The (010) facet of Fe5Ga3 (Cmmm, #65) (top layer Ga, then 2 Fe and, on the other side, top layer Fe3Ga, then Ga) was studied in r2SCAN, where its mean surface energy equals 1.72 J/m² and its mean tensile surface stress averaged over directions equals 2.3 N/m.
The (001) facet of TiAl3-type Pd3Ta (top layer TaPd, then 2 Pd and, on the other side, top layer 2 Pd, then TaPd) was studied in r2SCAN, where its mean surface energy equals 2.30 J/m² and its mean tensile surface stress averaged over directions equals 2.1 N/m.
Within r2SCAN, the (100) surface of Bi13O20 (I23) (ending in 2 O over 4 Bi and, on the other side, ending in 2 O over Bi2O2) is found to have a mean surface energy of 0.59 J/m², an empty surface states below conduction bottom of 0.25 eV and a mean tensile surface stress averaged over directions of -0.1 N/m.
The (001) facet of LaNi2Si2 (I4/mmm, #139) (top layer Si, then 2 Ni and, on the other side, top layer La, then Si) was studied in r2SCAN, where its mean surface energy equals 1.47 J/m² and its mean tensile surface stress averaged over directions equals 0.9 N/m.
Within r2SCAN, the (10-10) surface of LaPt2B (P6222) (ending in 2 Pt over LaB and, on the other side, ending in Pt over La2B2) is found to have a mean surface energy of 1.52 J/m² and a mean tensile surface stress averaged over directions of 1.2 N/m.
The (110) facet of Ni16Si7V6 G-phase (top layer V2Ni8Si3, then 2 Ni and, on the other side, top layer 2 Ni, then 2 V, 2 Ni and 4 Si) was studied in r2SCAN, where its mean surface energy equals 2.24 J/m² and its mean tensile surface stress averaged over directions equals 2.5 N/m.
The (001) facet of CuLaZn2 (Cmcm, #63) (top layer LaCu, then Zn and, on the other side, top layer Zn, then Zn) was studied in r2SCAN, where its mean surface energy equals 1.18 J/m² and its mean tensile surface stress averaged over directions equals 0.0 N/m.
The (10-11) facet of Pd4Zr3 (R-3, #148) (top layer Zr, then Pd) was studied in r2SCAN, where its mean surface energy equals 1.81 J/m² and its mean tensile surface stress averaged over directions equals 1.7 N/m.
The (001) surface of LaIrGe (I41md) (ending in half a plane of La over Ge and, on the other side, ending in half a plane of La over Ir) was studied in r2SCAN, where its mean surface energy equals 1.49 J/m² and its mean tensile surface stress averaged over directions equals 0.8 N/m.
The (21-30) surface of YInO3 (P63cm) (ending in half a plane of O over 0.5 In (out of YInO), half a plane of O, YIn0.5O2 (out of YInO3) and YInO3 and, on the other side, ending in In0.5O (out of YInO3) over half a plane of O, YIn0.5O (out of YInO), half a plane of O and YInO3) was studied in r2SCAN, where its mean surface energy equals 1.15 J/m², its filled surface states above valence top equals 0.19 eV and its mean tensile surface stress averaged over directions equals 0.9 N/m.
The (100) facet of germanium nitride (Ge3N4) (I-43d, #220) (top layer half a layer of N, then 2 Ge and, on the other side, top layer half a layer of N, then Ge) was studied in r2SCAN, where its mean surface energy equals 2.17 J/m², its filled surface states above valence top equals 0.33 eV, its empty surface states below conduction bottom equals 0.51 eV and its mean tensile surface stress averaged over directions equals -0.7 N/m.
Within r2SCAN, the (0001) facet of GaNTi2 (P63/mmc, #194) (top layer Ga, then Ti and, on the other side, top layer Ti, then N) is found to have a mean surface energy of 2.48 J/m² and a mean tensile surface stress averaged over directions of 2.0 N/m.
Within r2SCAN, the (100) facet of ordered SrIn0.5Ga3.5 (P-4m2, #115) (top layer SrInGa3, then SrGa4 and, on the other side, top layer SrGa4, then SrInGa3) is found to have a mean surface energy of 0.70 J/m² and a mean tensile surface stress averaged over directions of 1.6 N/m.
Within r2SCAN, the (01-12) facet of Ca2GePd3 (R-3m, #166) (top layer Ca, then 2 Pd and, on the other side, top layer PdGe, then Ca) is found to have a mean surface energy of 1.06 J/m² and a mean tensile surface stress averaged over directions of 1.7 N/m.
The (10-10) facet of TaZn2 (P63/mmc, #194) (top layer 2 Zn, then 2 Zn and Ta2Zn and, on the other side, top layer 2 Zn, then Ta2Zn) was studied in r2SCAN, where its mean surface energy equals 2.19 J/m² and its mean tensile surface stress averaged over directions equals 2.2 N/m.
The (001) facet of double perovskite Ca2MnO6W (top layer O, then O and MnW and, on the other side, top layer O, then 2 Ca) was studied in r2SCAN+U, where its mean surface energy equals 1.27 J/m², its filled surface states above valence top equals 0.49 eV and its mean tensile surface stress averaged over directions equals 0.6 N/m.